Calculated properties

r²SCAN run on ZnInGa in No. 216 finished: heat of formation = 0.04 eV/atom
r²SCAN run on NiRh2 in No. 71 finished: heat of formation = 0.04 eV/atom
r2SCAN+rVV10 run on Fr5NbS4Cl2 in No. 38 finished: heat of formation = -1.66 eV/atom
r2SCAN+rVV10 run on LaAcIn2Se4 in No. 10 finished: heat of formation = -1.52 eV/atom
r2SCAN+rVV10 run on C6H3O2NCl2 in No. 2 finished: heat of formation = -0.09 eV/atom
r²SCAN run on IrPdIn2 in No. 225 finished: heat of formation = -0.34 eV/atom
r2SCAN+U run on Na2CdCoO4 in No. 82 finished: heat of formation = -1.31 eV/atom
r²SCAN run on SrIn2Sn in P21/m finished: heat of formation = -0.41 eV/atom
r2SCAN+rVV10 run on GaSbCl6 in No. 14 finished: heat of formation = -1.24 eV/atom
r²SCAN run on SrPdSnSi2 in No. 107 finished: heat of formation = -0.47 eV/atom
r²SCAN run on Np2Pu3NbN6 in No. 12 finished: heat of formation = -1.55 eV/atom
r²SCAN run on Y5Rh6In in No. 71 finished: heat of formation = -0.84 eV/atom
r²SCAN run on Nb3W2Mo3 in No. 71 finished: heat of formation = -0.12 eV/atom
r²SCAN run on Sr2CuGaO3S in No. 129 finished: heat of formation = -2.21 eV/atom
r²SCAN run on Ag3OF in No. 14 finished: heat of formation = -0.51 eV/atom
r2SCAN+rVV10 run on Tl2NpPuSe4 in P2/m finished: heat of formation = -1.39 eV/atom
r2SCAN+U run on Mn3Cr3Ti2O16 in No. 1 finished: heat of formation = -2.19 eV/atom
r²SCAN run on MoCrPt6 in P4/mmm finished: heat of formation = -0.30 eV/atom
r2SCAN+rVV10 run on Sr2GeS4 in No. 62 finished: heat of formation = -1.60 eV/atom
r²SCAN run on Sr2RhInN in No. 123 finished: heat of formation = -0.53 eV/atom
r²SCAN run on BaCa2Au in No. 63 finished: heat of formation = -0.44 eV/atom
r²SCAN run on Sr4Co3C5 in No. 2 finished: heat of formation = -0.06 eV/atom
r2SCAN+rVV10 run on Pr(NO3)(OH)2 in No. 4 finished: heat of formation = -1.65 eV/atom
r²SCAN run on K9Eu3Si12O32F2 in No. 2 finished: heat of formation = -2.93 eV/atom